Calculated properties

Task: estimate the LAK on r2SCAN geometries result for a Ga atom (neighbours O at 1.81, 1.86, 2.09 and 2.10 Å; nearest metal Zn at 2.92 Å; 1.85 Å from the defect) with the most spin in its sphere at an O vacancy (charge +1; the missing O was bonded to 2 In, 1 Ga and 1 Zn; nearest metals Ga at 1.8 Å, In at 2.3 Å, In at 2.4 Å, Zn at 2.5 Å and Ga at 3.2 Å) in amorphous 2:1:3 indium-gallium-zinc oxide (remark: a learned potential made the glass; it may ionize in a larger cell; this form is never the stable one in HSE06).
Answer: spin-up minus spin-down s-electron count in the atomic PAW sphere 0.056 electrons, l = 1 projected spin population in the atom's PAW augmentation sphere 0.053 electrons and d-orbital spin population in the atom's PAW sphere 0.010 electrons

Q: What does LAK on r2SCAN geometries give for a Ga atom (neighbours O at 1.84, 1.90 and 1.94 Å; H at 1.69 Å; nearest metal Ga at 2.82 Å; 1.66 Å from the defect) at an O vacancy holding one H (charge 0; as H on metal; the missing O was bonded to 3 Ga; nearest metals Ga at 1.7 Å, Ga at 2.0 Å, Ga at 2.2 Å, Ga at 3.0 Å and Ga at 3.4 Å) in amorphous Ga2O3 (remark: a learned potential made the glass; this form is never the stable one in HSE06)?
A: The spin-up minus spin-down s-electron count in the atomic PAW sphere is 0.041 electrons, the l = 1 projected spin population in the atom's PAW augmentation sphere is 0.041 electrons and the d-orbital spin population in the atom's PAW sphere is 0.012 electrons.

Task: estimate the LAK on r2SCAN geometries result for an In atom (neighbours O at 2.05, 2.10, 2.11, 2.25, 2.33 and 2.64 Å; nearest metal Zn at 3.12 Å; 3.57 Å from the defect) at interstitial H (charge 0; as H on metal; nearest metals Zn at 1.7 Å, Zn at 2.7 Å, Zn at 2.8 Å, Ga at 2.9 Å and Zn at 3.0 Å) in InGaZnO4 in the amorphous state (remark: a learned potential made the glass; this form is never the stable one in HSE06).
Answer: spin-up minus spin-down s-electron count in the atomic PAW sphere -0.001 electrons, l = 1 projected spin population in the atom's PAW augmentation sphere -0.001 electrons and d-orbital spin population in the atom's PAW sphere 0.000 electrons

Task: estimate the DFT (r2SCAN) result for a Zn atom (neighbours O at 1.86, 1.87 and 1.99 Å; nearest metal In at 2.70 Å; 2.47 Å from the defect) at an O vacancy holding one H (charge 0; as H on metal; the missing O was bonded to 1 In, 1 Ga and 2 Zn; nearest metals Ga at 1.8 Å, Zn at 2.3 Å, In at 2.5 Å, Zn at 2.5 Å and Ga at 3.4 Å) in amorphous 1:1:2 indium-gallium-zinc oxide (remark: a learned potential made the glass; this form is never the stable one in HSE06).
Answer: spin-up minus spin-down s-electron count in the atomic PAW sphere 0.002 electrons, l = 1 projected spin population in the atom's PAW augmentation sphere 0.021 electrons and d-orbital spin population in the atom's PAW sphere 0.035 electrons

Task: estimate the HSE06 on r2SCAN geometries result for an O atom (neighbours Ga at 1.86 Å (which has 4 O), Ga at 1.88 Å (4 O), Ga at 1.92 Å (3 O); 3.09 Å from the defect) at an O vacancy (charge +1; the missing O was bonded to 2 Ga and 1 Zn; nearest metals Ga at 1.8 Å, Zn at 2.2 Å, Ga at 2.9 Å, Zn at 2.9 Å and Ga at 3.2 Å) in amorphous Ga-Zn oxide (Ga:Zn = 1:1) (remark: a learned potential made the glass; this form is never the stable one in HSE06).
Answer: spin-up minus spin-down s-electron count in the atomic PAW sphere 0.006 electrons and l = 1 projected spin population in the atom's PAW augmentation sphere 0.034 electrons

Task: estimate the DFT (r2SCAN) result for a Zn atom (neighbours O at 1.92, 2.00, 2.02 and 2.04 Å; nearest metal Zn at 2.74 Å; 2.19 Å from the defect) at an O vacancy (charge +1; the missing O was bonded to 1 Ga and 3 Zn; nearest metals Zn at 1.6 Å, Zn at 1.9 Å, Zn at 2.2 Å, Ga at 3.2 Å and Zn at 3.2 Å) in non-crystalline Ga-Zn oxide of metal composition Ga:Zn = 1:2 (remark: a learned potential made the glass; this form is never the stable one in HSE06).
Answer: spin-up minus spin-down s-electron count in the atomic PAW sphere 0.004 electrons, l = 1 projected spin population in the atom's PAW augmentation sphere 0.006 electrons and d-orbital spin population in the atom's PAW sphere 0.014 electrons

Q: What does LAK on r2SCAN geometries give for a Ga atom (neighbours O at 1.81, 1.87 and 1.93 Å; nearest metal Zn at 3.01 Å; 1.92 Å from the defect) with the most spin in its sphere at an O vacancy (charge +1; the missing O was bonded to 2 Ga and 1 Zn; nearest metals Zn at 1.9 Å, Ga at 1.9 Å, Ga at 2.5 Å, Ga at 3.1 Å and Ga at 3.2 Å) in amorphous Ga-Zn oxide (Ga:Zn = 2:1) (remark: a learned potential made the glass; this form is never the stable one in HSE06)?
A: The spin-up minus spin-down s-electron count in the atomic PAW sphere is 0.092 electrons, the l = 1 projected spin population in the atom's PAW augmentation sphere is 0.089 electrons and the d-orbital spin population in the atom's PAW sphere is 0.006 electrons.

Task: estimate the HSE06 on r2SCAN geometries result for an O atom (neighbours Zn at 2.02 Å (which has 3 O), Zn at 2.09 Å (4 O), In at 2.15 Å (5 O), In at 2.18 Å (6 O); 2.74 Å from the defect) at an O vacancy (charge +1; the missing O was bonded to 1 In and 3 Zn; nearest metals Zn at 1.6 Å, Zn at 1.9 Å, In at 2.5 Å, Zn at 3.2 Å and Zn at 3.5 Å) in amorphous 2:1:2 indium-gallium-zinc oxide (remark: a learned potential made the glass; this form is never the stable one in HSE06).
Answer: spin-up minus spin-down s-electron count in the atomic PAW sphere 0.004 electrons and l = 1 projected spin population in the atom's PAW augmentation sphere 0.023 electrons

Q: What does LAK on r2SCAN geometries give for an O atom (neighbours Zn at 2.08 Å (which has 4 O), In at 2.11 Å (6 O), In at 2.16 Å (5 O), Zn at 2.38 Å (5 O); 2.33 Å from the defect) at interstitial H (charge 0; as H on metal; nearest metals Zn at 1.7 Å, In at 2.5 Å, In at 2.7 Å, Zn at 2.9 Å and In at 3.1 Å) in amorphous 4:1:1 indium-gallium-zinc oxide (remark: a learned potential made the glass; the structure isn't a minimum in HSE06; this form is never the stable one in HSE06)?
A: The spin-up minus spin-down s-electron count in the atomic PAW sphere is 0.006 electrons and the l = 1 projected spin population in the atom's PAW augmentation sphere is 0.154 electrons.

Task: estimate the DFT (r2SCAN) result for an H atom (neighbours In at 1.87 Å (which has 5 O), In at 1.92 Å (5 O); nearest O at 2.31 and 2.58 Å) at an O vacancy holding one H (charge 0; as H on metal; the missing O was bonded to 4 In; nearest metals In at 1.9 Å, In at 2.0 Å, In at 2.4 Å, In at 3.8 Å and In at 3.8 Å) in non-crystalline In-Ga oxide of metal composition In:Ga = 3:1 (remark: a learned potential made the glass; it may ionize in a larger cell; this form is never the stable one in HSE06).
Answer: spin-up minus spin-down s-electron count in the atomic PAW sphere 0.007 electrons

Q: What does LAK on r2SCAN geometries give for an O atom (neighbours Ga at 1.85 Å (which has 4 O), In at 2.03 Å (4 O), In at 2.13 Å (5 O); 5.2 Å from the defect) at an O vacancy holding one H (charge 0; as H on metal; the missing O was bonded to 1 In and 2 Ga; nearest metals Ga at 1.9 Å, In at 2.1 Å, Ga at 2.6 Å, Zn at 2.7 Å and In at 3.3 Å) in amorphous 1:2:1 indium-gallium-zinc oxide (remark: a learned potential made the glass; this form is never the stable one in HSE06)?
A: The spin-up minus spin-down s-electron count in the atomic PAW sphere is 0.003 electrons and the l = 1 projected spin population in the atom's PAW augmentation sphere is 0.043 electrons.

Task: estimate the DFT (r2SCAN) result for an In atom (neighbours O at 2.08, 2.10, 2.12, 2.13 and 2.22 Å; nearest metal Zn at 2.97 Å; 4.73 Å from the defect) at an O vacancy (charge +1; the missing O was bonded to 3 In; nearest metals In at 2.1 Å, In at 2.1 Å, In at 2.5 Å, Zn at 2.9 Å and In at 3.3 Å) in amorphous 4:2:3 indium-gallium-zinc oxide (remark: a learned potential made the glass; it may ionize in a larger cell; this form is never the stable one in HSE06).
Answer: spin-up minus spin-down s-electron count in the atomic PAW sphere 0.004 electrons, l = 1 projected spin population in the atom's PAW augmentation sphere 0.003 electrons and d-orbital spin population in the atom's PAW sphere 0.000 electrons

Task: estimate the HSE06 on r2SCAN geometries result for a Zn atom (neighbours O at 1.92, 1.94 and 2.05 Å; nearest metal Ga at 2.70 Å; 2.34 Å from the defect) at an O vacancy (charge +1; the missing O was bonded to 1 In, 1 Ga and 1 Zn; nearest metals In at 2.3 Å, Zn at 2.3 Å, Ga at 2.6 Å, Zn at 3.2 Å and Ga at 3.6 Å) in amorphous 1:3:2 indium-gallium-zinc oxide (remark: a learned potential made the glass; it may ionize in a larger cell; this form is never the stable one in HSE06).
Answer: spin-up minus spin-down s-electron count in the atomic PAW sphere 0.041 electrons, l = 1 projected spin population in the atom's PAW augmentation sphere 0.030 electrons and d-orbital spin population in the atom's PAW sphere 0.004 electrons

Q: What does DFT (r2SCAN) give for an In atom (neighbours O at 2.07, 2.09, 2.09, 2.16 and 2.32 Å; nearest metal Ga at 3.11 Å; 2.13 Å from the defect) at an O vacancy (charge +1; the missing O was bonded to 1 In and 2 Ga; nearest metals Ga at 1.7 Å, In at 2.1 Å, Ga at 2.6 Å, Ga at 2.6 Å and Ga at 3.4 Å) in amorphous 2:3:1 indium-gallium-zinc oxide (remark: a learned potential made the glass; this form is never the stable one in HSE06)?
A: The spin-up minus spin-down s-electron count in the atomic PAW sphere is 0.011 electrons, the l = 1 projected spin population in the atom's PAW augmentation sphere is 0.014 electrons and the d-orbital spin population in the atom's PAW sphere is 0.008 electrons.

Q: What does DFT (r2SCAN) give for an In atom (neighbours O at 2.08, 2.08, 2.09, 2.15 and 2.35 Å; nearest metal Zn at 3.10 Å; 4.42 Å from the defect) at an O vacancy (charge +1; the missing O was bonded to 4 In; nearest metals In at 1.9 Å, In at 2.1 Å, In at 2.5 Å, Zn at 2.9 Å and In at 2.9 Å) in non-crystalline In-Zn oxide of metal composition In:Zn = 1:2 (remark: a learned potential made the glass; it may ionize in a larger cell; this form is never the stable one in HSE06)?
A: The spin-up minus spin-down s-electron count in the atomic PAW sphere is 0.002 electrons, the l = 1 projected spin population in the atom's PAW augmentation sphere is 0.000 electrons and the d-orbital spin population in the atom's PAW sphere is 0.000 electrons.

Q: What does DFT (r2SCAN) give for an O atom (neighbours Ga at 1.86 Å (which has 4 O), Ga at 1.93 Å (4 O), In at 2.15 Å (5 O); 2.95 Å from the defect) at an O vacancy holding one H (charge 0; as H on metal; the missing O was bonded to 1 In and 2 Ga; nearest metals In at 1.6 Å, Ga at 2.0 Å, Ga at 2.7 Å, Ga at 3.5 Å and In at 3.7 Å) in non-crystalline In-Ga oxide of metal composition In:Ga = 1:1 (remark: a learned potential made the glass; this form is never the stable one in HSE06)?
A: The spin-up minus spin-down s-electron count in the atomic PAW sphere is 0.005 electrons and the l = 1 projected spin population in the atom's PAW augmentation sphere is 0.056 electrons.

Q: What does DFT (r2SCAN) give for an O atom (neighbours Zn at 1.96 Å (which has 4 O), In at 2.10 Å (4 O), In at 2.16 Å (6 O), Ga at 2.19 Å (5 O); 3.34 Å from the defect) at an O vacancy (charge +1; the missing O was bonded to 1 In and 3 Zn; nearest metals Zn at 1.8 Å, In at 2.0 Å, Zn at 2.5 Å, Zn at 2.8 Å and Zn at 3.7 Å) in amorphous In-Ga-Zn oxide (In:Ga:Zn = 5:1:6) (remark: a learned potential made the glass; it may ionize in a larger cell; this form is never the stable one in HSE06)?
A: The spin-up minus spin-down s-electron count in the atomic PAW sphere is 0.007 electrons and the l = 1 projected spin population in the atom's PAW augmentation sphere is 0.100 electrons.

Task: estimate the DFT (r2SCAN) result for an O atom (neighbours Zn at 1.96 Å (which has 4 O), Zn at 1.98 Å (4 O), Zn at 1.98 Å (4 O), Zn at 2.13 Å (4 O); 2.45 Å from the defect) with the most spin in its sphere at interstitial H (charge 0; as H on metal; nearest metals Zn at 1.7 Å, Zn at 1.7 Å, Ga at 2.9 Å, Zn at 3.0 Å and Zn at 3.1 Å) in non-crystalline Ga-Zn oxide of metal composition Ga:Zn = 1:5 (remark: a learned potential made the glass; the structure isn't a minimum in HSE06; this form is never the stable one in HSE06).
Answer: spin-up minus spin-down s-electron count in the atomic PAW sphere 0.005 electrons and l = 1 projected spin population in the atom's PAW augmentation sphere 0.145 electrons

Q: What does LAK on r2SCAN geometries give for an O atom (neighbours Ga at 1.84 Å (which has 4 O), Ga at 1.93 Å (4 O), Ga at 1.95 Å (4 O); 2.48 Å from the defect) at an O vacancy (charge +1; the missing O was bonded to 1 In and 2 Ga; nearest metals In at 1.9 Å, Ga at 1.9 Å, Ga at 2.3 Å, Ga at 3.1 Å and Ga at 3.7 Å) in non-crystalline In-Ga oxide of metal composition In:Ga = 1:2 (remark: a learned potential made the glass; this form is never the stable one in HSE06)?
A: The spin-up minus spin-down s-electron count in the atomic PAW sphere is 0.009 electrons and the l = 1 projected spin population in the atom's PAW augmentation sphere is 0.046 electrons.

Task: estimate the LAK on r2SCAN geometries result for an O atom (neighbours Zn at 1.93 Å (which has 4 O), Zn at 2.03 Å (4 O), In at 2.17 Å (5 O), In at 2.29 Å (4 O); 2.9 Å from the defect) at an O vacancy (charge +1; the missing O was bonded to 1 In and 2 Zn; nearest metals In at 2.0 Å, Zn at 2.5 Å, Zn at 2.9 Å, Zn at 2.9 Å and Zn at 3.0 Å) in amorphous 1:3:6 indium-gallium-zinc oxide (remark: a learned potential made the glass; it may ionize in a larger cell; this form is never the stable one in HSE06).
Answer: spin-up minus spin-down s-electron count in the atomic PAW sphere 0.008 electrons and l = 1 projected spin population in the atom's PAW augmentation sphere 0.037 electrons